Calculations on Al4BaCaSe4Te4 (C222) with r2SCAN+D3(BJ) (remark: doubtful: it includes the strain energy of another functional's geometry) yield an energy relative to the composition-weighted average of BaAl2Se2Te2 and CaAl2Se2Te2 in their Cccm forms of 2.509 meV/atom.